RPBE predicts that Ag substituting for Co at the Σ11 (113)[1-10] symmetric tilt grain boundary in fluorite CoSi2 (one solute atom per 0.94 nm²) (remark: not checked against measurements) has a min E_seg vs. substitutional solute in bulk CoSi2 (E_seg < 0: segregation favored) of -0.79 eV.